{"compound": "AgAuNi4Sn4", "space_group": "Pm", "method": "DFT-r2SCAN", "E_f [eV atom⁻¹]": -0.1}
{"compound": "PtZrSi2", "space_group": "Pmn2_1, orthorhombic", "method": "MACE-MPA-0 (machine-learned potential)", "E_f [eV atom⁻¹]": -0.7}
{"compound": "ordered NaTa0.5Nb0.5O3", "space_group": "R3, rhombohedral", "method": "DFT-PBE", "E_f [eV atom⁻¹]": -2.7}
{"compound": "Zr3HfC3N", "space_group": "Amm2, orthorhombic", "method": "DFT-PBEsol", "remark": "doubtful: it includes the strain energy of another functional's geometry", "E_f [eV atom⁻¹]": -1.2}